Relaxed structures from a DFT study of a regular O atom near the interface of amorphous Al2O3 on SnO(001)

They can include metastable forms and reference structures, such as a clean host or a free molecule. Learned potentials proposed many of the starting structures, and made any amorphous part.

A reaction's end (Al50HO123Sn48, charge +1), relaxed in r2SCAN+rVV10:
222
Lattice="10.7281 0 0 0 10.7281 0 0 0 28.4067" pbc="T T T"
Sn 7.018 1.997 1.734
Sn 1.69 2.058 1.725
Sn 4.441 4.653 1.743
Sn 9.669 10.153 1.719
Sn 9.798 4.798 1.781
Sn 7.079 7.395 1.78
Sn 1.78 7.479 1.89
Sn 4.288 10 1.909
O 8.438 3.413 2.795
O 5.635 0.604 2.896
O 2.941 0.677 2.946
O 0.276 0.793 2.873
O 3.071 3.353 2.941
O 0.371 3.489 2.897
O 3.128 6.05 2.886
O 5.813 5.967 2.904
O 0.456 6.158 2.902
O 5.691 8.647 2.936
O 0.335 8.846 2.856
O 8.384 8.778 2.93
O 8.304 0.741 2.977
O 5.754 3.285 2.968
O 8.495 6.09 2.961
O 3.014 8.713 3.175
Sn 9.713 2.097 4.035
Sn 4.359 1.999 4.092
Sn 1.761 4.723 4.064
Sn 7.125 4.67 4.06
Sn 4.445 7.3 4.138
Sn 9.772 7.473 4.069
Sn 7.032 10.074 4.092
Sn 1.588 10.152 4.117
Sn 9.856 4.661 6.547
Sn 7.079 1.942 6.555
Sn 1.72 1.961 6.556
Sn 4.493 4.598 6.561
Sn 1.776 7.324 6.557
Sn 7.141 7.312 6.56
Sn 4.354 9.962 6.562
Sn 9.712 10.02 6.559
O 8.492 3.301 7.637
O 0.362 8.678 7.642
O 0.321 0.635 7.674
O 2.996 0.582 7.705
O 5.682 0.572 7.663
O 8.359 0.624 7.743
O 0.436 3.319 7.732
O 3.125 3.264 7.684
O 5.859 5.934 7.697
O 0.497 5.995 7.718
O 3.171 5.95 7.669
O 8.535 5.992 7.694
O 5.733 8.619 7.67
O 8.417 8.668 7.749
O 5.807 3.256 7.76
O 3.056 8.628 7.782
Sn 9.767 1.964 8.836
Sn 1.816 4.629 8.843
Sn 7.186 4.616 8.841
Sn 4.463 7.273 8.849
Sn 9.827 7.327 8.847
Sn 1.673 9.99 8.846
Sn 4.405 1.908 8.851
Sn 7.035 9.984 8.855
Sn 1.758 1.805 11.285
Sn 4.616 4.519 11.309
Sn 9.919 4.485 11.266
Sn 1.899 7.229 11.31
Sn 7.121 7.255 11.329
Sn 9.702 9.959 11.313
Sn 7.091 1.858 11.369
Sn 4.357 9.885 11.403
O 3.224 3.136 12.329
O 0.297 0.528 12.405
O 8.558 3.203 12.416
O 3.272 5.847 12.406
O 0.595 5.873 12.438
O 8.624 5.892 12.368
O 0.368 8.556 12.363
O 2.975 0.488 12.542
O 5.668 0.518 12.505
O 8.336 0.505 12.535
O 0.517 3.184 12.475
O 5.956 5.871 12.495
O 5.757 8.571 12.502
O 5.872 3.202 12.611
O 3.06 8.525 12.645
O 8.443 8.548 12.603
Sn 9.884 7.196 13.37
Sn 1.947 4.459 13.52
Sn 9.821 1.882 13.649
Sn 4.406 1.864 13.684
Sn 7.262 4.542 13.658
Sn 4.498 7.17 13.717
Sn 1.651 9.915 13.679
Sn 7.037 9.922 13.691
O 10.515 4.556 15.591
Al 10.442 6.512 15.861
O 1.551 6.243 16.035
O 3.131 8.79 16.39
Al 1.416 4.51 16.49
O 0.152 8.181 16.64
O 8.982 6.049 16.9
Al 1.929 7.702 16.92
O 2.643 3.484 17.03
Al 9.566 4.373 17.069
O 8.924 0.031 17.258
O 0.613 1.601 17.262
O 8.672 2.954 17.539
O 5.856 4.033 17.631
Al 9.913 9.282 17.593
Al 3.912 9.773 17.556
Al 9.74 1.507 17.814
Al 2.235 1.991 17.779
O 3.439 0.691 17.874
O 8.357 8.531 17.949
O 0.324 4.682 18.024
O 5.694 9.395 17.959
Al 7.374 10.204 18.143
Al 7.002 2.963 18.334
Al 8.405 6.837 18.363
O 4.416 6.683 18.462
O 1.775 7.088 18.627
O 6.745 1.222 18.669
O 6.807 6.629 18.91
Al 5.782 5.137 18.978
Al 5.582 7.896 18.958
O 3.094 9.302 19.081
O 0.023 9.416 19.17
Al 0.54 5.893 19.325
O 9.632 1.212 19.536
O 9.504 6.17 19.568
O 2.237 1.926 19.652
Al 3.273 6.154 19.656
Al 3.058 0.265 19.787
O 7.124 4.066 19.77
Al 1.606 8.574 19.893
O 7.712 10.105 19.94
O 1.931 5.003 20.171
Al 6.466 0.764 20.435
O 4.616 5.142 20.399
Al 9.567 10.062 20.395
O 4.602 0.563 20.632
O 5.721 8.382 20.697
Al 2.15 3.294 20.772
O 0.583 7.27 20.756
Al 10.032 2.005 20.996
O 3.033 7.335 21.024
O 1.918 9.98 21.073
Al 9.474 6.681 21.333
O 8.982 8.462 21.279
O 6.287 2.278 21.406
Al 7.293 3.869 21.531
Al 7.269 8.988 21.512
O 0.623 3.023 21.569
O 10.084 0.391 21.777
O 8.896 3.124 21.759
O 3.612 3.155 21.778
Al 4.663 1.771 21.943
O 7.932 5.797 21.888
Al 4.495 7.9 21.896
Al 1.545 6.42 22.035
O 6.891 10.659 22.088
Al 4.412 4.834 22.176
O 10.646 5.567 22.335
O 5.058 6.482 22.728
Al 2.115 9.455 22.727
Al 10.162 3.867 22.83
O 2.711 5.293 22.845
O 6.08 4.311 22.985
O 3.876 9.181 22.961
Al 6.805 6.338 23.14
O 6.983 8.221 23.097
O 1.478 7.825 23.229
Al 10.531 0.552 23.471
O 4.428 1.052 23.54
Al 7.429 0.589 23.591
O 1.374 10.582 23.841
O 10.504 2.262 23.912
O 7.346 2.253 24.093
O 8.999 10.666 24.114
O 9.162 4.385 24.254
Al 4.698 9.959 24.34
Al 5.919 3.326 24.632
O 4.066 3.658 24.615
Al 2.754 4.827 24.555
O 6.458 10.38 24.813
O 7.241 6.628 24.882
Al 1.397 7.433 24.935
Al 6.971 8.45 24.89
O 1.18 4.23 25.048
Al 3.784 1.814 25.074
O 5.173 8.375 25.238
Al 8.447 2.982 25.375
O 2.845 6.435 25.372
Al 0.533 2.452 25.549
Al 10.317 4.913 25.452
O 10.612 6.653 25.534
O 3.625 10.569 25.622
O 2.152 1.808 25.683
O 1.352 8.884 25.839
Al 1.718 10.699 25.813
O 5.348 2.022 25.86
O 7.048 4.023 25.864
Al 9.143 10.622 25.9
O 0.008 0.617 26.01
O 8.511 8.884 26.026
Al 4.268 7.208 26.247
Al 6.927 5.688 26.325
Al 6.366 0.734 26.421
O 8.071 1.211 26.397
O 9.937 3.385 26.386
Al 9.596 7.61 26.704
O 5.391 6.102 26.909
O 8.53 6.157 27.139
O 3.419 8.232 27.408
Al 3.913 9.982 27.405
Al 1.609 8.675 27.642
O 5.564 10.483 27.564
O 2.152 10.394 27.68
O 10.685 8.112 27.932
H 8.8 5.719 27.978

A reaction's end (Al50HO123Sn48, charge +1), relaxed in r2SCAN+rVV10:
222
Lattice="10.7281 0 0 0 10.7281 0 0 0 28.4067" pbc="T T T"
H 10.133 8.749 0.055
Sn 4.536 4.681 1.645
Sn 7.095 1.995 1.699
Sn 1.749 2.058 1.739
Sn 9.933 4.737 1.681
Sn 7.177 7.426 1.71
Sn 1.816 7.514 1.905
Sn 4.331 10.067 1.885
Sn 9.695 10.144 1.885
O 8.542 3.373 2.752
O 5.911 6.009 2.816
O 3.221 6.114 2.758
O 8.601 6.066 2.826
O 5.681 0.652 2.891
O 0.305 0.756 2.899
O 5.855 3.329 2.906
O 3.179 3.407 2.873
O 0.567 6.138 2.894
O 5.736 8.693 2.879
O 2.981 0.724 2.988
O 8.352 0.697 2.971
O 0.484 3.442 2.97
O 8.421 8.748 3.014
O 0.37 8.805 2.952
O 3.045 8.745 3.136
Sn 1.873 4.741 4.033
Sn 7.228 4.692 3.971
Sn 4.442 2.067 4.068
Sn 9.783 2.121 4.058
Sn 4.528 7.312 4.058
Sn 9.817 7.382 4.083
Sn 7.033 10.065 4.106
Sn 1.668 10.154 4.163
Sn 7.132 1.954 6.543
Sn 4.564 4.627 6.544
Sn 9.93 4.65 6.542
Sn 7.188 7.323 6.548
Sn 1.771 1.976 6.557
Sn 1.825 7.34 6.551
Sn 4.389 9.989 6.557
Sn 9.753 10.008 6.558
O 8.558 3.295 7.626
O 3.234 5.981 7.645
O 5.766 8.644 7.648
O 0.398 8.674 7.65
O 0.36 0.631 7.653
O 3.036 0.612 7.709
O 5.722 0.598 7.65
O 8.4 0.615 7.723
O 3.192 3.294 7.656
O 5.874 3.281 7.749
O 0.56 5.992 7.706
O 5.923 5.961 7.7
O 8.599 5.984 7.654
O 0.504 3.313 7.751
O 3.092 8.657 7.773
O 8.452 8.659 7.753
Sn 4.459 1.939 8.843
Sn 9.816 1.957 8.832
Sn 1.886 4.645 8.837
Sn 7.25 4.628 8.831
Sn 4.51 7.299 8.841
Sn 9.871 7.316 8.84
Sn 1.712 10.004 8.846
Sn 7.072 9.995 8.846
Sn 1.8 1.823 11.289
Sn 4.654 4.544 11.31
Sn 9.966 4.485 11.262
Sn 1.93 7.249 11.314
Sn 7.151 7.267 11.324
Sn 9.737 9.96 11.31
Sn 7.131 1.867 11.363
Sn 4.385 9.91 11.405
O 3.268 3.165 12.329
O 8.66 5.889 12.346
O 0.333 0.536 12.388
O 8.603 3.203 12.409
O 0.628 5.882 12.432
O 3.308 5.875 12.406
O 0.394 8.562 12.372
O 5.704 0.539 12.499
O 8.371 0.502 12.522
O 0.561 3.19 12.482
O 5.993 5.892 12.502
O 5.782 8.591 12.488
O 3.011 0.516 12.552
O 5.918 3.221 12.598
O 8.466 8.544 12.596
O 3.087 8.553 12.646
Sn 9.909 7.194 13.368
Sn 1.982 4.481 13.53
Sn 9.861 1.885 13.647
Sn 4.449 1.889 13.685
Sn 7.305 4.552 13.65
Sn 4.53 7.195 13.719
Sn 1.68 9.934 13.686
Sn 7.068 9.931 13.685
O 10.493 4.544 15.594
Al 10.413 6.504 15.87
O 1.519 6.235 16.047
O 3.09 8.78 16.385
Al 1.379 4.508 16.515
O 0.114 8.176 16.643
O 8.947 6.036 16.892
Al 1.892 7.696 16.934
O 2.603 3.469 17.03
Al 9.531 4.359 17.067
O 8.884 0.022 17.269
O 0.562 1.6 17.274
O 8.627 2.945 17.533
O 5.805 4.016 17.633
Al 9.868 9.27 17.603
Al 3.865 9.767 17.555
Al 9.692 1.5 17.834
Al 2.186 1.983 17.788
O 3.389 0.683 17.872
O 8.309 8.515 17.936
O 5.646 9.38 17.945
O 0.28 4.675 18.033
Al 7.328 10.189 18.14
Al 6.957 2.95 18.332
Al 8.355 6.822 18.354
O 4.358 6.66 18.458
O 1.721 7.077 18.634
O 6.696 1.208 18.661
O 6.754 6.608 18.889
Al 5.529 7.875 18.937
Al 5.731 5.114 18.985
O 3.041 9.291 19.074
O 10.702 9.41 19.18
Al 0.488 5.886 19.341
O 9.57 1.224 19.558
O 9.451 6.164 19.567
O 2.186 1.916 19.656
Al 3.224 6.136 19.664
Al 3.005 0.253 19.788
O 7.08 4.046 19.77
Al 1.562 8.556 19.902
O 7.669 10.091 19.931
O 1.879 4.993 20.184
Al 6.415 0.757 20.427
O 4.561 5.12 20.406
Al 9.523 10.059 20.409
O 4.551 0.556 20.626
O 5.668 8.368 20.669
Al 2.087 3.281 20.782
O 0.531 7.259 20.766
Al 9.973 2.014 21.025
O 2.982 7.324 21.018
O 1.875 9.973 21.069
Al 9.411 6.665 21.338
O 8.929 8.452 21.282
O 6.234 2.268 21.403
Al 7.239 3.858 21.538
Al 7.213 8.977 21.488
O 0.564 3.03 21.581
O 10.058 0.387 21.785
O 3.549 3.142 21.785
O 8.839 3.119 21.811
Al 4.609 1.764 21.939
O 7.861 5.775 21.872
Al 4.45 7.891 21.881
Al 1.479 6.398 22.052
O 6.844 10.65 22.069
Al 4.33 4.816 22.196
O 10.572 5.563 22.339
O 4.974 6.464 22.715
Al 2.086 9.446 22.719
Al 10.104 3.876 22.898
O 2.619 5.26 22.895
O 3.845 9.183 22.939
O 6.008 4.296 22.989
Al 6.72 6.31 23.112
O 6.888 8.206 23.055
O 1.485 7.814 23.225
Al 10.509 0.551 23.482
O 4.369 1.042 23.535
Al 7.388 0.583 23.567
O 10.504 2.256 23.925
O 1.341 10.547 23.853
O 7.289 2.233 24.098
O 8.958 10.665 24.086
O 9.128 4.365 24.332
Al 4.656 9.958 24.318
Al 5.86 3.314 24.64
O 3.993 3.631 24.633
Al 2.659 4.784 24.618
O 7.155 6.605 24.823
Al 6.903 8.418 24.846
O 6.414 10.366 24.783
Al 1.477 7.404 24.923
Al 3.727 1.798 25.076
O 1.085 4.254 25.216
O 5.124 8.374 25.226
Al 8.387 2.946 25.4
O 2.902 6.395 25.415
O 10.698 6.674 25.472
Al 0.489 2.488 25.574
O 3.602 10.563 25.623
O 2.093 1.779 25.695
Al 10.114 4.958 25.69
Al 1.683 10.674 25.812
O 5.291 1.995 25.862
O 6.977 3.981 25.871
O 1.445 8.832 25.869
Al 9.091 10.587 25.863
O 10.696 0.525 26.015
O 8.451 8.842 25.964
Al 7.055 5.66 26.313
Al 4.341 7.168 26.279
Al 6.328 0.709 26.385
O 8.026 1.16 26.391
O 9.85 3.273 26.443
Al 9.499 7.492 26.502
O 8.762 5.929 26.831
O 5.558 6.183 26.981
Al 3.929 9.973 27.375
O 3.491 8.203 27.454
Al 1.711 8.64 27.644
O 5.572 10.462 27.563
O 2.165 10.363 27.704
O 10.58 8.196 27.777

A reaction's end (Al50HO123Sn48, charge +1), relaxed in HSE06+D3(BJ):
222
Lattice="10.7281 0 0 0 10.7281 0 0 0 28.4067" pbc="T T T"
Sn 7.013 1.98 1.765
Sn 1.676 2.071 1.751
Sn 4.44 4.651 1.763
Sn 9.783 4.797 1.807
Sn 7.081 7.373 1.812
Sn 9.66 10.148 1.757
Sn 1.769 7.508 1.903
Sn 4.279 10.004 1.918
O 8.429 3.396 2.814
O 5.619 0.585 2.921
O 2.931 0.69 2.949
O 0.264 0.81 2.89
O 0.361 3.51 2.924
O 5.813 5.948 2.931
O 3.123 6.075 2.873
O 0.456 6.18 2.898
O 5.679 8.632 2.929
O 0.33 8.861 2.89
O 8.291 0.722 3.009
O 5.747 3.267 2.984
O 3.063 3.37 2.961
O 8.497 6.07 3.003
O 8.376 8.757 2.956
O 3.006 8.732 3.183
Sn 4.348 1.998 4.101
Sn 9.702 2.095 4.055
Sn 1.756 4.746 4.064
Sn 7.118 4.652 4.08
Sn 4.435 7.303 4.135
Sn 9.772 7.466 4.088
Sn 7.017 10.055 4.106
Sn 1.589 10.166 4.128
Sn 9.849 4.658 6.55
Sn 7.068 1.935 6.557
Sn 1.706 1.975 6.557
Sn 4.486 4.607 6.56
Sn 1.772 7.339 6.557
Sn 7.138 7.304 6.562
Sn 4.345 9.97 6.561
Sn 9.704 10.018 6.561
O 8.481 3.29 7.628
O 0.357 8.687 7.642
O 0.306 0.643 7.662
O 2.981 0.6 7.693
O 5.667 0.57 7.667
O 8.345 0.612 7.735
O 0.426 3.327 7.735
O 3.115 3.281 7.674
O 5.797 3.254 7.746
O 5.858 5.932 7.695
O 0.498 6.003 7.702
O 3.171 5.967 7.66
O 8.535 5.981 7.692
O 5.729 8.616 7.653
O 8.412 8.656 7.743
O 3.051 8.645 7.777
Sn 4.392 1.917 8.834
Sn 9.755 1.96 8.821
Sn 1.81 4.643 8.827
Sn 7.178 4.609 8.826
Sn 4.46 7.282 8.832
Sn 9.825 7.324 8.834
Sn 1.667 10.002 8.831
Sn 7.028 9.976 8.84
Sn 9.91 4.484 11.244
Sn 1.74 1.826 11.255
Sn 7.081 1.856 11.329
Sn 4.601 4.541 11.275
Sn 1.89 7.245 11.287
Sn 7.133 7.259 11.309
Sn 9.698 9.946 11.301
Sn 4.354 9.906 11.357
O 3.203 3.168 12.292
O 0.284 0.531 12.373
O 8.544 3.191 12.376
O 0.594 5.882 12.405
O 3.269 5.873 12.379
O 8.635 5.88 12.358
O 0.365 8.553 12.366
O 5.761 8.586 12.443
O 2.963 0.514 12.489
O 5.653 0.53 12.465
O 8.32 0.49 12.491
O 0.502 3.191 12.456
O 5.958 5.883 12.462
O 5.859 3.213 12.552
O 8.448 8.525 12.601
O 3.063 8.554 12.594
Sn 9.89 7.182 13.356
Sn 1.935 4.48 13.489
Sn 4.393 1.883 13.629
Sn 9.807 1.882 13.607
Sn 7.247 4.536 13.614
Sn 1.66 9.934 13.637
Sn 7.023 9.926 13.649
Sn 4.498 7.197 13.665
O 10.515 4.548 15.62
Al 10.438 6.504 15.865
O 1.543 6.242 16.05
O 3.121 8.784 16.414
Al 1.409 4.514 16.506
O 0.142 8.18 16.647
O 8.988 6.044 16.917
Al 1.914 7.703 16.932
O 2.618 3.454 17.002
Al 9.58 4.374 17.104
O 8.918 0.024 17.277
O 0.602 1.579 17.291
O 8.683 2.959 17.578
Al 9.909 9.277 17.611
Al 3.907 9.761 17.576
O 5.862 4.026 17.66
Al 9.733 1.498 17.84
Al 2.223 1.978 17.783
O 3.426 0.677 17.885
O 0.336 4.689 18.047
O 8.356 8.528 17.965
O 5.696 9.392 17.974
Al 7.375 10.201 18.166
Al 7.008 2.963 18.365
Al 8.411 6.837 18.375
O 4.426 6.683 18.482
O 1.78 7.094 18.639
O 6.754 1.221 18.692
O 6.813 6.624 18.915
Al 5.786 5.138 18.994
Al 5.594 7.893 18.969
O 3.099 9.302 19.102
O 0.023 9.411 19.181
Al 0.55 5.904 19.342
O 9.63 1.194 19.558
O 9.514 6.178 19.577
O 2.25 1.931 19.655
Al 3.28 6.164 19.672
Al 3.062 0.267 19.792
O 7.117 4.067 19.795
Al 1.61 8.578 19.902
O 7.713 10.1 19.956
O 1.94 5.014 20.184
O 4.613 5.141 20.403
Al 9.571 10.059 20.405
Al 6.466 0.758 20.45
O 4.604 0.572 20.637
O 5.731 8.377 20.703
Al 2.157 3.299 20.771
O 0.592 7.273 20.763
Al 10.038 1.993 21.009
O 3.04 7.338 21.036
O 1.923 9.978 21.077
Al 9.481 6.682 21.339
O 8.986 8.46 21.285
O 6.295 2.269 21.42
O 0.622 3.029 21.547
Al 7.296 3.86 21.546
Al 7.276 8.989 21.514
O 10.098 0.382 21.783
O 8.901 3.118 21.756
O 3.615 3.156 21.777
Al 4.667 1.776 21.943
O 7.947 5.795 21.9
Al 4.506 7.897 21.9
Al 1.556 6.416 22.033
O 6.889 10.654 22.092
Al 4.418 4.834 22.174
O 10.656 5.566 22.328
O 5.07 6.478 22.721
Al 2.124 9.441 22.724
Al 10.171 3.866 22.809
O 2.724 5.294 22.846
O 6.081 4.307 22.98
O 3.883 9.177 22.96
Al 6.812 6.345 23.131
O 6.984 8.221 23.091
O 1.49 7.815 23.229
Al 10.54 0.547 23.475
O 4.436 1.051 23.534
Al 7.424 0.595 23.586
O 1.378 10.567 23.831
O 10.525 2.262 23.882
O 7.351 2.257 24.09
O 8.994 10.677 24.096
O 9.179 4.379 24.239
Al 4.704 9.96 24.331
Al 2.768 4.826 24.549
Al 5.922 3.325 24.626
O 4.073 3.653 24.608
O 6.461 10.38 24.805
O 7.242 6.634 24.869
Al 1.41 7.424 24.931
Al 6.974 8.452 24.878
O 1.198 4.224 25.038
Al 3.791 1.808 25.062
O 5.18 8.38 25.233
Al 8.453 2.992 25.357
Al 10.338 4.903 25.428
O 2.857 6.431 25.369
Al 0.543 2.447 25.517
O 10.623 6.641 25.525
O 3.632 10.572 25.607
O 2.156 1.799 25.66
O 5.352 2.025 25.849
O 7.055 4.032 25.847
O 1.366 8.876 25.825
Al 1.723 10.692 25.79
Al 9.138 10.624 25.875
O 0.008 0.61 25.967
O 8.523 8.885 26
Al 4.275 7.215 26.241
Al 6.93 5.697 26.309
Al 6.364 0.733 26.409
O 8.069 1.202 26.39
O 9.948 3.377 26.359
Al 9.607 7.613 26.681
O 5.399 6.111 26.897
O 8.522 6.181 27.134
O 3.424 8.236 27.401
Al 3.911 9.985 27.388
Al 1.613 8.68 27.628
O 5.552 10.498 27.555
O 2.154 10.397 27.656
O 10.693 8.117 27.905
H 8.781 5.756 27.976

A reaction's end (Al50HO123Sn48, charge +1), relaxed in HSE06+D3(BJ):
222
Lattice="10.7281 0 0 0 10.7281 0 0 0 28.4067" pbc="T T T"
H 10.138 8.721 0.046
Sn 7.089 1.967 1.729
Sn 4.541 4.677 1.67
Sn 9.921 4.707 1.708
Sn 7.181 7.393 1.742
Sn 1.738 2.058 1.76
Sn 1.814 7.526 1.915
Sn 4.327 10.065 1.894
Sn 9.688 10.111 1.91
O 8.537 3.332 2.778
O 3.226 6.138 2.75
O 5.664 0.632 2.92
O 0.29 0.745 2.9
O 5.852 3.307 2.924
O 3.175 3.421 2.888
O 5.916 5.989 2.854
O 8.607 6.022 2.861
O 0.577 6.136 2.879
O 5.73 8.676 2.874
O 2.97 0.733 2.991
O 8.34 0.65 2.988
O 0.477 3.435 3.003
O 8.419 8.706 3.041
O 0.37 8.795 2.98
O 3.038 8.76 3.138
Sn 1.869 4.747 4.035
Sn 7.224 4.661 3.996
Sn 4.431 2.061 4.077
Sn 9.78 2.093 4.073
Sn 4.521 7.312 4.058
Sn 9.824 7.354 4.095
Sn 7.024 10.034 4.117
Sn 1.667 10.153 4.167
Sn 7.126 1.935 6.543
Sn 4.561 4.63 6.543
Sn 9.927 4.63 6.543
Sn 1.825 7.343 6.549
Sn 7.189 7.303 6.549
Sn 1.763 1.98 6.556
Sn 4.385 9.991 6.556
Sn 9.749 9.989 6.558
O 0.35 0.624 7.635
O 3.187 3.307 7.645
O 8.553 3.267 7.619
O 3.238 5.993 7.637
O 5.765 8.635 7.628
O 3.026 0.624 7.698
O 5.712 0.589 7.655
O 8.392 0.587 7.712
O 5.869 3.272 7.73
O 0.564 5.984 7.685
O 5.926 5.953 7.701
O 8.602 5.955 7.65
O 8.45 8.631 7.747
O 0.397 8.667 7.651
O 0.499 3.305 7.755
O 3.09 8.669 7.765
Sn 4.451 1.942 8.825
Sn 9.81 1.937 8.816
Sn 1.883 4.648 8.819
Sn 7.247 4.607 8.815
Sn 4.51 7.303 8.823
Sn 9.872 7.298 8.826
Sn 1.709 10.007 8.829
Sn 7.068 9.974 8.829
Sn 9.96 4.474 11.242
Sn 1.79 1.838 11.259
Sn 7.129 1.855 11.323
Sn 4.644 4.56 11.278
Sn 1.924 7.256 11.291
Sn 7.165 7.259 11.304
Sn 9.739 9.936 11.296
Sn 4.387 9.925 11.357
O 3.255 3.193 12.294
O 8.673 5.863 12.338
O 0.328 0.529 12.352
O 8.596 3.177 12.37
O 0.629 5.881 12.397
O 3.307 5.897 12.379
O 0.392 8.549 12.376
O 5.789 8.598 12.427
O 3.007 0.538 12.5
O 5.696 0.543 12.461
O 8.363 0.474 12.478
O 0.553 3.188 12.464
O 5.912 3.224 12.536
O 5.997 5.896 12.474
O 8.472 8.508 12.592
O 3.092 8.578 12.591
Sn 9.917 7.17 13.354
Sn 1.975 4.494 13.5
Sn 4.444 1.902 13.63
Sn 9.855 1.873 13.606
Sn 7.296 4.536 13.607
Sn 1.694 9.946 13.643
Sn 7.06 9.925 13.641
Sn 4.533 7.217 13.666
O 10.493 4.537 15.627
Al 10.409 6.496 15.876
O 1.512 6.236 16.064
O 3.079 8.778 16.413
Al 1.372 4.513 16.535
O 0.103 8.175 16.653
O 8.952 6.032 16.912
Al 1.876 7.699 16.948
O 2.58 3.444 17.008
Al 9.543 4.362 17.106
O 8.88 0.018 17.293
O 0.551 1.585 17.307
O 8.637 2.953 17.578
Al 9.865 9.267 17.624
Al 3.86 9.758 17.579
O 5.811 4.011 17.664
Al 2.174 1.974 17.798
O 3.375 0.673 17.888
Al 9.686 1.494 17.867
O 8.308 8.515 17.954
O 5.648 9.38 17.962
O 0.292 4.686 18.06
Al 7.33 10.189 18.166
Al 6.962 2.953 18.367
Al 8.361 6.824 18.369
O 4.369 6.663 18.481
O 1.727 7.087 18.648
O 6.706 1.21 18.688
O 6.76 6.606 18.897
Al 5.733 5.119 19.004
Al 5.54 7.875 18.951
O 3.048 9.294 19.099
O 10.703 9.408 19.194
Al 0.498 5.902 19.361
O 9.572 1.208 19.586
O 9.461 6.177 19.579
O 2.199 1.926 19.664
Al 3.231 6.149 19.683
Al 3.01 0.259 19.797
O 7.073 4.052 19.798
Al 1.569 8.563 19.914
O 7.672 10.09 19.95
O 1.887 5.007 20.2
Al 6.415 0.755 20.446
O 4.558 5.123 20.414
Al 9.529 10.061 20.423
O 4.554 0.569 20.634
O 5.678 8.367 20.678
Al 2.093 3.29 20.786
O 0.542 7.267 20.776
Al 9.981 2.003 21.046
O 2.99 7.331 21.033
O 1.881 9.977 21.076
Al 9.418 6.67 21.346
O 8.933 8.453 21.293
O 6.242 2.263 21.419
Al 7.22 8.981 21.492
O 0.564 3.039 21.567
Al 7.243 3.854 21.556
O 10.072 0.381 21.799
O 3.553 3.147 21.789
O 8.845 3.117 21.81
Al 4.614 1.773 21.942
O 7.875 5.776 21.887
Al 4.462 7.893 21.887
Al 1.49 6.399 22.053
O 6.843 10.648 22.076
Al 4.335 4.82 22.197
O 10.582 5.567 22.332
O 4.986 6.463 22.711
Al 2.095 9.438 22.717
Al 10.112 3.881 22.88
O 2.63 5.265 22.897
O 3.853 9.184 22.94
O 6.009 4.296 22.987
Al 6.726 6.32 23.105
O 6.887 8.21 23.052
O 1.499 7.811 23.228
Al 10.516 0.546 23.497
O 4.375 1.045 23.531
Al 7.383 0.59 23.566
O 1.347 10.536 23.848
O 10.52 2.259 23.902
O 7.292 2.238 24.096
O 8.951 10.674 24.075
O 9.142 4.362 24.317
Al 4.662 9.964 24.312
Al 5.862 3.314 24.635
O 3.996 3.63 24.629
Al 2.67 4.788 24.615
O 7.158 6.615 24.812
Al 6.904 8.422 24.838
O 6.416 10.369 24.779
Al 1.491 7.403 24.922
Al 3.731 1.799 25.066
O 1.096 4.257 25.207
O 5.131 8.384 25.225
Al 8.393 2.957 25.382
O 2.913 6.395 25.414
Al 0.497 2.495 25.545
O 10.71 6.673 25.458
O 3.605 10.569 25.61
O 2.094 1.777 25.677
Al 10.124 4.958 25.67
Al 9.085 10.59 25.844
Al 1.686 10.672 25.795
O 5.293 2.001 25.852
O 6.983 3.99 25.854
O 1.456 8.829 25.867
O 8.461 8.843 25.945
O 10.694 0.52 25.973
Al 7.062 5.667 26.294
Al 4.351 7.177 26.275
Al 6.325 0.714 26.376
O 8.024 1.155 26.387
O 9.859 3.272 26.418
Al 9.511 7.493 26.477
O 8.771 5.934 26.806
O 5.569 6.192 26.966
O 3.497 8.21 27.449
Al 3.928 9.978 27.357
Al 1.719 8.648 27.64
O 5.559 10.483 27.557
O 2.17 10.369 27.686
O 10.586 8.192 27.761
